Relaxed structures from a DFT study of a Si vacancy near the interface of HfO2/SiO2 on Si(110)

They can include metastable forms and reference structures, such as a clean host or a free molecule. Learned potentials proposed many of the starting structures, and made any amorphous part.

A periodic cell (H8Hf68O260Si243), relaxed in HSE06:
579
Lattice="10.8885 11.549 0 -10.8885 11.549 0 -0.6497 0.8591 35.8661" pbc="T T T"
Si 2.395 5.915 0.185
Si -2.896 6.09 0.225
Si 2.415 17.433 0.203
Si 1.188 7.978 0.322
Si 6.719 8.029 0.299
Si -4.216 8.054 0.264
Si -8.337 9.898 0.278
Si 2.574 9.931 0.266
Si -2.872 17.597 0.328
Si 1.183 19.489 0.344
Si -3.031 10.116 0.384
Si 7.914 10.092 0.38
Si -4.148 15.569 0.399
Si 6.786 15.571 0.355
Si 2.608 13.724 0.498
Si -8.329 13.756 0.527
Si 1.099 4.019 0.592
Si -9.64 11.816 0.605
Si 1.234 11.824 0.577
Si -4.438 12.021 0.587
Si 6.533 11.997 0.567
Si -2.796 13.661 0.559
Si 8.132 13.663 0.567
Si 1.126 15.526 0.581
Si 3.904 6.02 2.095
Si 3.953 17.547 2.109
Si -1.578 6.062 2.192
Si -5.577 7.956 2.207
Si 5.303 7.958 2.211
Si 3.951 9.895 2.238
Si -0.171 7.987 2.265
Si -7.002 9.852 2.258
Si -1.566 9.917 2.273
Si -5.578 15.668 2.311
Si 5.403 15.657 2.3
Si -1.548 17.573 2.308
Si -0.16 19.509 2.309
Si -1.547 21.451 2.306
Si -1.455 13.698 2.448
Si 3.966 13.779 2.4
Si -0.113 0.228 2.495
Si -1.428 2.17 2.485
Si -0.23 4.162 2.471
Si -0.121 11.776 2.464
Si 5.27 11.848 2.477
Si -5.793 11.865 2.461
Si -7.089 13.851 2.505
Si -0.191 15.65 2.475
Si 2.532 6.064 4.102
Si 2.606 17.578 4.13
Si -2.823 6.038 4.163
Si -4.239 7.924 4.164
Si 6.608 7.926 4.188
Si 1.222 8.014 4.167
Si 8.004 9.843 4.247
Si -8.323 9.856 4.229
Si -2.907 9.861 4.203
Si 2.606 9.888 4.179
Si -4.274 11.781 4.248
Si -4.248 15.657 4.246
Si -2.889 17.576 4.232
Si 1.199 19.487 4.23
Si 1.262 11.8 4.306
Si 6.758 11.839 4.338
Si -2.919 13.706 4.275
Si 2.563 13.763 4.278
Si 1.218 15.684 4.325
Si 6.735 15.655 4.252
Si -9.655 11.811 4.364
Si 8.186 13.795 4.449
Si -8.563 13.918 4.416
Si 0.868 4.422 4.506
Si -1.173 5.832 5.842
Si 3.85 5.97 6.076
Si -5.571 7.885 6.091
Si -0.123 7.924 6.078
Si 5.244 7.881 6.105
Si -6.932 9.806 6.137
Si -1.53 9.826 6.116
Si 3.95 9.835 6.119
Si -5.642 11.774 6.142
Si -5.639 15.622 6.14
Si 5.328 15.62 6.134
Si 3.943 17.529 6.097
Si -0.147 0.188 6.233
Si -0.161 11.755 6.151
Si 5.308 11.766 6.168
Si -7.013 13.711 6.173
Si -1.522 13.689 6.181
Si 3.961 13.702 6.16
Si -0.164 15.627 6.229
Si -1.531 17.546 6.152
Si -0.142 19.449 6.166
Si -1.531 21.362 6.178
Si -1.224 2.274 6.471
Si -2.662 5.848 7.84
Si 2.374 5.795 7.94
Si -4.135 7.785 7.94
Si 0.928 3.767 7.973
Si 1.216 7.862 8.008
Si 6.581 7.86 8.028
Si -2.903 9.791 8.031
Si 2.582 9.79 8.042
Si -4.266 11.739 8.046
Si 1.233 11.722 8.016
Si 6.713 15.585 8.036
Si -2.914 17.514 8.044
Si -8.267 9.749 8.08
Si 7.961 9.773 8.08
Si -9.627 11.645 8.07
Si 6.652 11.73 8.081
Si -8.35 13.613 8.093
Si -2.896 13.667 8.1
Si 2.585 13.661 8.065
Si -4.271 15.585 8.054
Si 1.219 15.578 8.141
Si 2.6 17.482 8.062
Si 1.241 19.408 8.069
Si 8.036 13.646 8.163
Si -1.434 5.937 9.836
Si -0.189 11.709 9.85
Si 3.79 5.832 9.937
Si -5.541 7.807 9.886
Si 5.166 7.808 9.906
Si -0.135 7.883 9.926
Si -1.528 9.791 9.944
Si -1.482 17.517 9.901
Si -0.192 23.225 9.883
Si -6.912 9.748 10.007
Si 3.898 9.793 10.008
Si -5.623 11.718 9.957
Si 5.268 11.72 9.978
Si -7.015 13.646 10.031
Si -1.486 13.651 10.003
Si 3.916 13.668 10.002
Si -5.617 15.543 9.983
Si 5.349 15.557 9.973
Si 3.95 17.45 10.014
Si -0.136 19.429 9.969
Si -1.544 21.319 9.983
Si -1.504 2.059 10.085
Si -0.176 3.987 10.056
Si -0.159 15.598 10.064
Si -2.774 5.952 11.727
Si 6.643 7.813 11.74
Si 1.128 11.713 11.73
Si -4.151 7.834 11.753
Si 1.232 7.831 11.844
Si -9.751 11.667 11.752
Si -4.218 11.735 11.826
Si 2.383 13.697 11.829
Si -4.057 15.542 11.778
Si 6.868 15.535 11.788
Si -2.822 17.513 11.78
Si -8.334 9.782 11.941
Si -2.844 9.794 11.906
Si 2.505 9.809 11.941
Si 7.992 9.76 11.919
Si 6.646 11.717 11.865
Si -8.524 13.663 11.861
Si 1.253 19.373 11.87
Si 2.52 5.892 11.952
Si -2.795 13.582 11.957
Si 8.079 13.55 12.015
Si 2.567 17.457 11.969
Si 1.029 4.014 12.109
Si 1.041 15.593 12.112
Si -5.526 15.617 13.511
Si 5.386 15.623 13.512
Si -5.726 11.945 13.584
Si 5.127 11.94 13.609
Si -7.049 13.849 13.596
Si 3.843 13.87 13.583
Si -1.6 5.954 13.744
Si -5.478 7.972 13.651
Si 5.358 7.969 13.659
Si -6.773 9.879 13.724
Si 4.069 9.88 13.724
Si -0.135 11.696 13.673
Si -0.145 23.209 13.685
Si 4.053 5.965 13.768
Si -0.085 7.753 13.757
Si -1.395 9.667 13.812
Si -1.62 17.51 13.778
Si 4.09 17.528 13.781
Si -0.085 19.294 13.767
Si -1.427 21.185 13.814
Si -1.674 1.855 14.111
Si -0.454 3.95 14.127
Si -1.678 13.424 14.086
Si -0.45 15.513 14.125
O 1.221 11.863 14.649
O -9.678 11.811 14.661
H -2.624 6.166 14.806
H -4.99 12.193 14.824
O -4.513 8.312 14.935
O 6.339 8.31 14.932
H 5.837 12.178 14.867
H -2.598 17.718 14.881
O -7.587 14.287 15.125
O 3.298 14.32 15.106
O 0.813 7.766 15.168
O -5.262 15.489 15.179
O 5.644 15.48 15.18
O 0.806 19.319 15.179
O 3.485 5.433 15.254
O -2.134 9.325 15.252
O 3.824 9.645 15.348
O -7.019 9.66 15.349
O 3.528 17.009 15.273
O -2.152 20.833 15.259
O -2.642 13.003 15.383
O 8.248 12.989 15.404
O 0.225 4.205 15.637
O 0.224 15.758 15.639
Si -6.786 15.554 15.826
Si 4.121 15.563 15.826
Si -3.606 9.212 15.915
Si 7.259 9.193 15.916
O -4.033 10.77 16.106
O 6.852 10.757 16.106
Si -9.646 11.496 16.231
Si 1.249 11.513 16.213
O 0.427 10.128 16.33
O 0.413 21.667 16.383
Si 0.9 8.597 16.541
Si -3.266 12.117 16.616
Si 7.619 12.099 16.627
Si 0.908 20.138 16.557
Si -7.449 9.867 16.869
Si 3.421 9.868 16.874
O -8.195 11.306 16.897
O 2.693 11.317 16.893
O -10.373 12.666 17.009
O 0.511 12.662 17.01
Si -0.15 4.477 17.174
O 2.387 8.648 17.178
Si -0.154 16.023 17.176
O 2.409 20.19 17.158
O -1.507 5.355 17.342
O -3.696 8.473 17.333
O 7.165 8.457 17.334
O -1.511 16.9 17.344
O -6.844 15.458 17.416
O 4.058 15.451 17.414
O 6.542 12.937 17.526
O -4.344 12.955 17.515
O -2.093 11.64 17.628
O 8.793 11.619 17.636
O -0.084 8.027 17.659
O -0.051 19.544 17.683
O -0.472 3.139 18.014
O 1.034 5.24 17.973
O -0.477 14.683 18.011
O 1.029 16.781 17.982
O -6.377 9.886 18.081
O 4.502 9.886 18.077
Si 0.483 1.91 18.389
Si 0.482 13.457 18.387
O -3.843 5.877 18.637
O -3.845 17.421 18.644
Si -2.255 5.739 18.698
Si -2.257 17.287 18.701
O -8.953 13.852 18.999
O 1.935 13.852 18.995
Si -4.368 13.346 19.096
Si 6.523 13.341 19.103
O -1.913 18.863 19.148
O -1.912 7.315 19.151
Hf -4.034 7.93 19.165
Si -0.416 7.995 19.217
Hf -4.037 19.476 19.173
Si -0.411 19.529 19.234
O -3.584 14.713 19.334
O 7.302 14.712 19.332
Hf -7.235 15.257 19.333
Hf 3.658 15.254 19.33
Hf -1.764 11.128 19.484
Hf 9.132 11.118 19.49
O -0.1 1 19.632
Si 1.237 5.53 19.575
Si -6.666 9.474 19.643
Si 4.223 9.477 19.642
O -0.101 12.551 19.632
Si 1.232 17.062 19.585
O -6.113 7.901 19.667
O 4.773 7.903 19.669
O -5.874 13.599 19.74
O 5.017 13.595 19.746
O 2.821 5.554 19.802
O 2.818 17.093 19.804
O -3.171 9.618 19.865
O 7.722 9.615 19.867
O 0.584 6.976 19.958
O -0.515 9.431 19.955
O -3.619 12.159 19.957
O 7.279 12.16 19.966
O 0.573 18.501 19.986
O -0.509 20.968 19.965
O -1.9 4.976 20.081
O -8.152 9.794 20.128
O 2.738 9.8 20.129
O -1.899 16.527 20.084
O 0.565 4.366 20.463
O 0.563 15.893 20.47
O -5.877 16.33 20.5
O 5.014 16.331 20.497
Hf -3.898 4.548 20.717
O -5.651 10.129 20.712
O 5.243 10.134 20.704
Hf -3.9 16.097 20.718
O -4.189 6.718 21.008
O -4.191 18.266 21.01
Hf -9.275 13.004 21.064
Hf 1.612 13.01 21.062
O -7.886 14.489 21.119
O 3.004 14.491 21.117
Hf 4.491 6.643 21.42
Hf 4.497 18.193 21.422
O -1.855 11.286 21.522
O 9.039 11.279 21.528
Hf -3.976 10.76 21.585
Hf 6.915 10.76 21.587
O -7.713 12.025 21.791
O 3.172 12.03 21.793
Hf -0.794 4.655 21.917
Hf -0.796 16.208 21.921
O 3.092 7.968 22.023
O -10.164 11.194 21.985
O 0.721 11.199 21.982
Hf -6.297 13.647 21.974
Hf 4.591 13.649 21.973
O 3.095 19.514 22.022
O -1.343 7.453 22.096
Hf -8.398 9.993 22.14
Hf 2.485 9.997 22.138
O -4.5 14.607 22.058
O 6.391 14.61 22.059
O -1.345 18.995 22.101
Hf -0.897 9.435 22.225
Hf -0.895 20.978 22.233
O -2.812 5.028 22.514
O -2.817 16.575 22.516
O -3.101 9.21 22.581
O -5.23 12 22.623
O 5.66 12.002 22.621
O -3.101 20.756 22.585
O -1.44 2.878 22.697
O -1.442 14.431 22.699
O 1.015 2.153 22.817
O 3.395 5.579 22.789
Hf -3.152 7.123 22.804
O 1.013 13.707 22.815
O 3.401 17.127 22.79
Hf -3.156 18.671 22.808
O 0.947 8.783 22.936
O 0.951 20.328 22.939
O 0.516 5.551 22.978
O 0.521 17.098 22.98
O -5.28 7.398 23.102
O 5.604 7.397 23.099
Hf -0.75 12.429 23.233
Hf 10.142 12.425 23.237
Hf 1.778 6.978 23.445
Hf 1.783 18.524 23.447
O -7.135 14.442 23.713
O 3.755 14.445 23.713
Hf -3.313 14.455 23.748
O -7.101 10.015 23.762
O 3.783 10.02 23.757
Hf 7.577 14.451 23.75
O -1.099 10.494 23.886
O -2.654 12.53 23.885
O 8.237 12.526 23.887
O -1.096 22.038 23.892
O -4.916 16.238 24.451
O 5.976 16.236 24.453
Hf -6.881 16.39 24.529
Hf 4.012 16.391 24.531
Hf -6.007 8.487 24.625
Hf 4.876 8.49 24.618
O -4.605 10.121 24.634
O 6.279 10.124 24.631
Hf -5.917 11.674 24.577
Hf 4.964 11.675 24.571
O -2.559 6.724 24.749
Hf -8.976 13.845 24.734
Hf 1.908 13.852 24.729
O 3.329 7.111 24.828
O -4.84 13.419 24.797
O 6.052 13.417 24.8
O -2.556 18.27 24.751
O 3.334 18.658 24.83
O -10.687 12.698 25.007
O 0.195 12.706 25.003
O 2.087 4.278 25.267
O -7.754 12.327 25.258
O 3.127 12.333 25.251
O 2.091 15.832 25.268
O 0.686 6.803 25.356
Hf -2.611 10.541 25.41
Hf 8.275 10.539 25.412
O 0.691 18.354 25.36
O -2.944 3.518 25.647
O -2.947 15.072 25.646
Hf -3.742 5.446 26.013
O -5.027 7.086 26.006
O -1.198 9.205 25.993
Hf -3.745 17 26.011
O -5.029 18.64 25.997
O -1.209 20.746 25.997
Hf -1.092 7.331 26.113
Hf -1.09 18.874 26.119
O -1.993 12.026 26.474
O 8.905 12.019 26.473
O -6.38 9.23 26.602
O 4.498 9.232 26.588
O -5.631 11.813 26.641
O 5.24 11.812 26.632
O 3.889 5.419 26.654
Hf -4.457 13.906 26.74
Hf 6.435 13.898 26.744
O 3.895 16.969 26.66
Hf 1.754 5.683 26.801
Hf 1.758 17.236 26.806
O -9.288 13.603 26.884
O 1.596 13.611 26.88
Hf -0.098 12.087 27.049
O -3.527 9.859 27.078
O 7.355 9.871 27.083
Hf -10.981 12.078 27.054
O -6.489 14.123 27.203
O 4.404 14.121 27.207
O -2.302 6.137 27.322
O -2.306 17.686 27.327
O -9.152 10.839 27.382
O 1.73 10.846 27.371
Hf -7.636 12.356 27.412
Hf 3.244 12.36 27.405
O -4.667 15.836 27.404
O 6.229 15.827 27.411
Hf -6.428 7.342 27.472
Hf 4.451 7.342 27.459
O 0.147 4.685 27.574
O 2.439 7.552 27.608
O 0.145 16.24 27.577
O 2.447 19.099 27.616
Hf -5.171 10.21 27.921
Hf 5.701 10.215 27.91
O -0.129 7.43 27.977
O -0.128 18.978 27.985
Hf 1.112 9.054 28.27
Hf 1.118 20.597 28.285
Hf -6.489 15.743 28.434
Hf 4.398 15.743 28.431
O -0.422 1.773 28.481
O 2.461 4.564 28.473
O -0.492 10.485 28.489
O -4.077 13.235 28.526
O 6.83 13.178 28.509
O -0.426 13.325 28.481
O 2.459 16.116 28.477
O -0.489 22.019 28.503
Hf 1.037 3.06 28.701
Hf 1.033 14.614 28.7
O -5.536 8.508 28.948
O 5.332 8.514 28.932
Hf -1.117 5.689 28.98
O -6.6 11.444 29.015
O 4.277 11.444 29.007
Hf -1.125 17.238 28.988
O -5.99 17.624 29.033
O 4.906 17.618 29.041
O -8.258 13.39 29.263
O 2.628 13.395 29.258
O -2.862 11.33 29.639
O -2.631 4.639 29.73
O 8.056 11.307 29.686
O -2.643 16.191 29.741
Si -1.404 10.664 29.827
Si -1.362 22.221 29.864
Si -3.589 12.738 29.968
Si 7.311 12.715 29.968
O 0.195 4.357 30.139
O 1.73 8.983 30.079
O 0.185 15.902 30.14
O 1.743 20.518 30.091
O -1.739 9.184 30.271
O -6.231 14.859 30.345
O 4.669 14.852 30.335
O -1.632 20.761 30.4
O -1.161 6.773 30.635
Hf 5.355 7.248 30.635
Hf -6.792 12.697 30.59
Hf 4.097 12.7 30.581
O -2.56 13.763 30.645
O 8.325 13.759 30.637
O -1.172 18.316 30.645
Hf -5.53 7.23 30.652
O -0.528 11.483 30.903
O -4.868 12.477 30.909
O 6.021 12.464 30.898
O -0.467 23.084 30.887
O -3.673 19.157 31.031
Si -2.721 3.762 31.072
O -3.672 7.558 31.094
Si -2.729 15.313 31.083
Si -2.111 7.935 31.195
Si -2.109 19.479 31.227
O -6.903 8.397 31.393
O 3.981 8.415 31.374
Si 2.39 8.515 31.497
Si 2.394 20.049 31.513
O 0.396 13.873 31.647
O 0.434 2.348 31.668
Si 0.048 3.927 31.712
Si 0.039 15.46 31.711
Si -5.711 15.622 31.735
Si 5.187 15.608 31.729
O -6.052 17.172 31.708
O 4.821 17.152 31.714
O 1.78 7.076 31.92
O -4.115 15.464 31.889
O 6.785 15.473 31.878
O 1.779 18.613 31.937
O -1.505 4.106 32.108
O -7.593 11.802 32.139
O 3.27 11.816 32.12
Si -0.258 12.462 32.144
O -1.51 15.657 32.117
Si -11.107 12.482 32.153
O 1.085 4.7 32.676
O -1.827 8.423 32.711
O 2.002 9.544 32.667
O 1.092 16.223 32.669
O 2.008 21.085 32.678
O 4.44 14.679 32.85
O -1.913 19.87 32.784
O -6.484 14.722 32.862
O -1.627 12.7 32.966
O 9.295 12.705 32.968
Si 2.266 11.062 33.137
O -10.024 11.807 33.121
O 0.836 11.8 33.112
Si 1.273 6.236 33.19
Si -8.604 11.051 33.154
Si 1.278 17.756 33.2
O -0.192 6.665 33.688
O -0.189 18.172 33.699
Si -1.296 7.764 34.063
Si -1.311 19.234 34.116
O 2.259 6.453 34.479
Si 8.987 12.741 34.546
Si -1.944 12.76 34.541
Si 4.37 14.649 34.477
Si -6.542 14.689 34.49
O 2.265 17.975 34.489
O -8.146 10.969 34.719
O 2.743 10.994 34.696
O -2.51 7.014 34.819
O -2.768 11.418 34.941
O 8.182 11.383 34.936
O -2.469 18.459 34.931
H -5.786 8.92 34.954
O -0.603 8.9 34.983
H 5.177 8.862 34.968
O -5.863 13.321 35.042
O -2.744 14.108 34.97
O 8.205 14.094 34.991
O -8.07 14.708 35.011
O 2.828 14.664 34.956
O -5.766 16.034 34.977
O 5.133 15.999 34.972
O -0.619 20.389 35.017
O 5.05 13.291 35.054
O -0.479 1.256 35.264
H -0.532 4.709 35.35
O -0.517 12.832 35.256
H -0.46 16.199 35.304
